| crystal | system | method | remark | result |
|---|---|---|---|---|
| amorphous In-Ga-Zn oxide (In:Ga:Zn = 1:2:1) | Ga atom (bonded to 5 O at 1.85 to 2.05 Å), defect-free, quenched sample 5 | r2SCAN | such values missed their lab check; a learned potential made the glass | ⁷¹Ga quadrupole coupling C_Q (eQV_zz/h) -21.3 MHz; EFG tensor asymmetry 0.44 |
| amorphous gallium-zinc oxide (5:1 Ga:Zn) | Ga atom (with a share of the trapped electrons; neighbours O at 1.90, 1.91, 1.97 and 2.34 Å; nearest metal Ga at 2.65 Å; 1.53 Å from the defect) at an O vacancy (charge 0; the missing O was bonded to 3 Ga; nearest metals Ga at 1.5 Å, Ga at 1.6 Å, Ga at 2.2 Å, Ga at 3.1 Å and Zn at 3.5 Å) | r2SCAN | such values missed their lab check; a learned potential made the glass | ⁷¹Ga quadrupole coupling C_Q (eQV_zz/h) 19.9 MHz; EFG tensor asymmetry 0.60 |
| amorphous multicomponent oxide with In, Ga and Zn cations in a mole ratio of 1:3:6 | Ga atom (bonded to 4 O at 1.82 to 1.90 Å), defect-free, quenched sample 7 | HSE06 on r2SCAN geometries | such values missed their lab check; a learned potential made the glass | ⁷¹Ga quadrupole coupling C_Q (eQV_zz/h) 18.8 MHz |
| amorphous In-Ga-Zn oxide (In:Ga:Zn = 2:3:1) | Ga atom (bonded to 4 O; 2.08 Å from the defect) at an O vacancy with one H 3.9 Å away (charge -1; as H on metal; the missing O was bonded to 1 In, 2 Ga and 1 Zn; the metals nearest to the vacant site are Zn at 1.5 Å, Ga at 1.8 Å, Ga at 2.1 Å, Zn at 2.6 Å and In at 3.6 Å) | r2SCAN | such values missed their lab check; a learned potential made the glass; metals trap two of the electrons, and in HSE06 such forms are almost never as stable as charge +1; the sign means little, as η is near 1 | ⁷¹Ga quadrupole coupling C_Q (eQV_zz/h) -25.0 MHz; EFG tensor asymmetry 0.94 |
| amorphous multicomponent oxide with In, Ga and Zn cations in a mole ratio of 1:1:2 | Ga atom (bonded to 4 O; 3.85 Å from the defect) at an O vacancy (charge 0; the missing O was bonded to 1 In, 1 Ga and 2 Zn; nearest metals Zn at 1.8 Å, In at 1.9 Å, Zn at 1.9 Å, Ga at 2.5 Å and Zn at 3.4 Å) | r2SCAN | such values missed their lab check; a learned potential made the glass | ⁷¹Ga quadrupole coupling C_Q (eQV_zz/h) 12.3 MHz; EFG tensor asymmetry 0.55 |
| amorphous indium-gallium oxide (3:1 In:Ga) | Ga atom (bonded to 5 O at 1.87 to 2.04 Å), defect-free, quenched sample 7 | HSE06 on r2SCAN geometries | such values missed their lab check; a learned potential made the glass | ⁷¹Ga quadrupole coupling C_Q (eQV_zz/h) 21.9 MHz |
| amorphous In-Ga oxide (In:Ga = 1:2) | Ga atom (bonded to 4 O; 2.75 Å from the defect) at interstitial H (charge +1; as a hydroxyl; nearest metals Ga at 2.6 Å, Ga at 2.6 Å, Ga at 2.7 Å, Ga at 3.1 Å and In at 3.3 Å) | HSE06 on r2SCAN geometries | such values missed their lab check; a learned potential made the glass; includes a lasting rearrangement of the glass; the sign means little, as η is near 1 | ⁷¹Ga quadrupole coupling C_Q (eQV_zz/h) -20.7 MHz |
| amorphous gallium-zinc oxide (2:1 Ga:Zn) | Ga atom (bonded to 5 O at 1.85 to 2.11 Å), defect-free, quenched sample 5 | r2SCAN | such values missed their lab check; a learned potential made the glass | ⁷¹Ga quadrupole coupling C_Q (eQV_zz/h) -20.9 MHz; EFG tensor asymmetry 0.42 |
| amorphous indium-gallium oxide (2:1 In:Ga) | Ga atom (bonded to 5 O; 3.82 Å from the defect) at an O vacancy (charge 0; the missing O was bonded to 2 In and 1 Ga; nearest metals Ga at 1.6 Å, In at 2.0 Å, In at 2.6 Å, In at 3.1 Å and In at 3.4 Å) | r2SCAN | such values missed their lab check; a learned potential made the glass | ⁷¹Ga quadrupole coupling C_Q (eQV_zz/h) -9.7 MHz; EFG tensor asymmetry 0.65 |
| amorphous gallium-zinc oxide (1:1 Ga:Zn) | Ga atom (bonded to 4 O; 3.24 Å from the defect) at an O vacancy (charge +2; the missing O was bonded to 1 Ga and 3 Zn; nearest metals Ga at 2.1 Å, Zn at 2.7 Å, Zn at 2.8 Å, Zn at 2.9 Å and Ga at 3.2 Å) | r2SCAN | such values missed their lab check; a learned potential made the glass; includes a lasting rearrangement of the glass | ⁷¹Ga quadrupole coupling C_Q (eQV_zz/h) -8.1 MHz; EFG tensor asymmetry 0.87 |
| amorphous In-Ga-Zn oxide (In:Ga:Zn = 10:1:1) | Ga atom (bonded to 5 O; 3.27 Å from the defect) at an O vacancy with one H 2.6 Å away (charge -1; as H on metal; the missing O was bonded to 3 In; the metals nearest to the vacant site are In at 1.9 Å, In at 2.2 Å, In at 2.3 Å, In at 2.9 Å and Zn at 3.2 Å) | LAK on r2SCAN geometries | such values missed their lab check; a learned potential made the glass; it may ionize in a larger cell; metals trap two of the electrons, and in HSE06 such forms are almost never as stable as charge +1 | ⁷¹Ga quadrupole coupling C_Q (eQV_zz/h) -21.3 MHz |
| amorphous multicomponent oxide with In, Ga and Zn cations in a mole ratio of 3:2:1 | Ga atom (bonded to 4 O at 1.84 to 1.86 Å), defect-free, quenched sample 4 | r2SCAN | such values missed their lab check; a learned potential made the glass | ⁷¹Ga quadrupole coupling C_Q (eQV_zz/h) -10.7 MHz; EFG tensor asymmetry 0.54 |